Calculated properties

r2SCAN gives the (111) facet of Ni6AlGe (Fm-3m, No. 225) a surface energy of 1.93 J/m².
r2SCAN gives the (001) facet of Cd4Te3O11(TeO3) (P-1, No. 2) a surface energy of 0.63 J/m².
r2SCAN predicts that the (001) facet of ErWC2 (Pnma, No. 62) has a surface energy of 2.06 J/m².
LDA gives the (01-1) facet of KZr5Te10 (P-1, No. 2) (another cut of the same face) a surface energy of 0.12 J/m².